DFT results

crystal  symmetry  system  theory  remark  E<sub>form</sub> [eV]
Re  P63/mmc  neutral Re interstitial, 36-atom cell, from the pure elements  SCAN  doubtful: it includes the strain energy of another functional's geometry  5.4
Zr10Al6O  P-31m  neutral Zr vacancy (site 3 of 3), 34-atom cell, from the pure elements  DFT-r2SCAN  doubtful: it includes the strain energy of another functional's geometry  2.3
TaZr<sub>3</sub>C<sub>4</sub>  R-3m, No. 166  H<sub>i</sub><sup>0</sup>, supercell size: 32 atoms, reference: pure elements  PET-OMat-S (machine-learned potential)  -  0.8
ordered PbZr<sub>0.5</sub>Ti<sub>0.5</sub>O<sub>3</sub>  I4mm, No. 107  V<sub>O</sub><sup>0</sup> (next to 1 Ti), supercell size: 30 atoms, reference: pure elements  DFT-PBE  -  5.1